Calculated properties

- a free-standing (110) film of 4 cation layers cut from non-polar orthorhombic (Pbcn) HfO2, indexed on a 4.9 × 5.7 × 5.2 Å cell, with 2 H2O taken up on each face per 39 Å² cell: r²SCAN+rVV10 (remark: not checked against measurements) mean effective coordination number CN_eff for cation plane 1 from the top surface and its counterpart from the bottom surface 5.8, mean effective coordination number CN_eff for cation plane 2 from the top surface and its counterpart from the bottom surface 5.9
- OH-terminated α-cristobalite SiO2(101) with 4.9 single Si-OH groups per nm², band of the antisymmetric C-H stretch of CH3 bonded to N (the lower in wavenumber of 2 such; 5 modes per cell) at the reacting site before the step O-Hf(C5H5)(NMe2)2* → O-HfH(C5H5)(NMe2)* + MeN=CH2 (earlier: HfCp(NMe2)3 binds at O-H and loses NMe2 as HNMe2), lateral cell size 1.6 nm²: r²SCAN+rVV10 (remark: such values missed their lab check in r2SCAN+rVV10) ν̃_harm of the band's lowest-wavenumber component 2991 cm⁻¹, highest harmonic normal-mode frequency within the band 3038 cm⁻¹, ν̃_harm (E ⊥ surface) 2995 cm⁻¹, ω_harm (E ∥ surface) 3009 cm⁻¹